Simulation summary

crystal, space group, theory, mean atomic volume [Å^3/atom]
Lu7ThV8O24 (lutetium thorium vanadium oxide), #6, r2SCAN meta-GGA, 11.1